DFT results

Task: estimate the r²SCAN result for the H_i-S_Si associate in diamond cubic elemental silicon (Fd-3m) (charge +1, C3v symmetry, local vibrational mode: the 2nd highest of 2, a bend or wag of H across its bond to Si, 2-fold degenerate).
Answer: harmonic wavenumber 793 cm-1, harmonic wavenumber (64-site cell, one k-point) 796 cm-1 and harmonic wavenumber (D in place of the defect's H) 568 cm-1

Q: What does r²SCAN give for N_i in quartz (silicon(IV) oxide) (P3221) (charge -1, C1 symmetry, local vibrational mode: the only one, mainly a stretch of O-N, in a phonon gap) (remark: its lab check passed, but had no case like this)?
A: The harmonic wavenumber is 989 cm-1, the harmonic wavenumber (¹⁵N in place of ¹⁴N at the defect's N) is 972 cm-1 and the harmonic wavenumber (¹⁸O in place of ¹⁶O at an O 1.46 Å from the defect's N) is 969 cm-1.

Task: estimate the GGA-PBEsol result for the band of the symmetric N-C stretch of CH3 bonded to N (mixed with the rock of CH3 bonded to N; one mode per cell) at the reacting site after the step N-H* + SiMe2(NMe2)2 → N-SiMe2(NMe2)* + HNMe2 on β-Si3N4(0001) with 6.0 NH2 and 6.0 NH per nm² (1.5 nm² cell) (remark: such values missed their lab check in r2SCAN+rVV10; the product may have lower forms).
Answer: harmonic wavenumber 978 cm-1

Q: What does RPBE at r2SCAN's lattice give for Sc on Hf's site next to interstitial H in monoclinic HfO2 (P21/c) (charge 0, C1 symmetry, local vibrational mode: the highest of 3, mainly a stretch of O-H) (remark: rough, as the stretch pulls hard on its neighbours)?
A: The harmonic wavenumber is 3280 cm-1.

Q: What does HSE06 at r2SCAN's lattice give for the Ca_Al-C_Al associate in sapphire (aluminum(III) oxide) (charge -2, C1 symmetry, local vibrational mode: the highest of 2, mainly a stretch of O-C) (remark: its lab check passed, but had no case like this)?
A: The harmonic wavenumber is 1332 cm-1.